Relaxed structures from a DFT study of the reaction CH3CH2I* → CH2CH2I* + H* on Ir(111) precovered with 2.9 CH2CHCH2 per nm²

They can include metastable forms and reference structures, such as a clean host or a free molecule. Learned potentials proposed many of the starting structures, and made any amorphous part.

A slab (C9H15Ir96), relaxed in rev-vdW-DF2 with the first 64 atoms held:
120
Lattice="10.9144 0 0 -5.4572 9.4522 0 0 0 30" pbc="T T F"
Ir 1.364 0.788 6
Ir 4.093 0.788 6
Ir 6.822 0.788 6
Ir 9.55 0.788 6
Ir 0 3.151 6
Ir 2.729 3.151 6
Ir 5.457 3.151 6
Ir 8.186 3.151 6
Ir -1.364 5.514 6
Ir 1.364 5.514 6
Ir 4.093 5.514 6
Ir 6.822 5.514 6
Ir -2.729 7.877 6
Ir 0 7.877 6
Ir 2.729 7.877 6
Ir 5.457 7.877 6
Ir 0 0 8.228
Ir 2.729 0 8.228
Ir 5.457 0 8.228
Ir 8.186 0 8.228
Ir -1.364 2.363 8.228
Ir 1.364 2.363 8.228
Ir 4.093 2.363 8.228
Ir 6.822 2.363 8.228
Ir -2.729 4.726 8.228
Ir 0 4.726 8.228
Ir 2.729 4.726 8.228
Ir 5.457 4.726 8.228
Ir -4.093 7.089 8.228
Ir -1.364 7.089 8.228
Ir 1.364 7.089 8.228
Ir 4.093 7.089 8.228
Ir 0 1.575 10.456
Ir 2.729 1.575 10.456
Ir 5.457 1.575 10.456
Ir 8.186 1.575 10.456
Ir -1.364 3.938 10.456
Ir 1.364 3.938 10.456
Ir 4.093 3.938 10.456
Ir 6.822 3.938 10.456
Ir -2.729 6.301 10.456
Ir 0 6.301 10.456
Ir 2.729 6.301 10.456
Ir 5.457 6.301 10.456
Ir -4.093 8.665 10.456
Ir -1.364 8.665 10.456
Ir 1.364 8.665 10.456
Ir 4.093 8.665 10.456
Ir 1.364 0.788 12.684
Ir 4.093 0.788 12.684
Ir 6.822 0.788 12.684
Ir 9.55 0.788 12.684
Ir 0 3.151 12.684
Ir 2.729 3.151 12.684
Ir 5.457 3.151 12.684
Ir 8.186 3.151 12.684
Ir -1.364 5.514 12.684
Ir 1.364 5.514 12.684
Ir 4.093 5.514 12.684
Ir 6.822 5.514 12.684
Ir -2.729 7.877 12.684
Ir 0 7.877 12.684
Ir 2.729 7.877 12.684
Ir 5.457 7.877 12.684
Ir 0.011 0.008 14.9
Ir 2.742 0.002 14.905
Ir 5.457 0 14.929
Ir 8.182 0.005 14.899
Ir 1.367 2.362 14.93
Ir 4.097 2.35 14.905
Ir 6.828 2.352 14.934
Ir 9.552 2.357 14.913
Ir -2.711 4.716 14.916
Ir 0.006 4.728 14.913
Ir 2.728 4.712 14.9
Ir 5.477 4.706 14.89
Ir -4.066 7.082 14.89
Ir -1.352 7.089 14.934
Ir 1.358 7.09 14.899
Ir 4.104 7.083 14.906
Ir -1.323 3.914 17.039
Ir 4.12 3.97 17.032
Ir -4.107 8.625 17.033
Ir 2.752 6.317 17.067
Ir 5.484 6.286 17.072
Ir 4.09 8.636 17.068
Ir 1.383 8.653 17.063
Ir 0.005 1.527 17.156
Ir 2.72 1.58 17.155
Ir 5.431 1.586 17.157
Ir 8.226 1.558 17.162
Ir 6.83 3.928 17.196
Ir 1.409 3.958 17.157
Ir -2.716 6.299 17.196
Ir 0.034 6.275 17.162
Ir -1.387 8.681 17.157
C 0.644 1.347 19.184
C 1.984 2.004 19.158
C 5.62 2.129 19.209
C 8.093 2.188 19.196
C 6.838 2.988 19.183
C 1.884 3.494 19.186
C -0.58 6.07 19.195
C -1.898 6.762 19.183
C -1.759 8.246 19.21
H 0.671 0.295 19.506
H 8.972 2.775 19.499
H 2.809 3.997 19.505
H -0.654 5.014 19.493
H 4.724 2.651 19.57
H -2.656 8.765 19.573
H 5.757 1.181 19.756
H 8.04 1.256 19.785
H 2.764 1.554 19.798
H -0.11 1.89 19.781
H 1.038 3.875 19.782
H 6.82 3.888 19.822
H -2.689 6.33 19.821
H 0.203 6.575 19.787
H -0.867 8.598 19.755
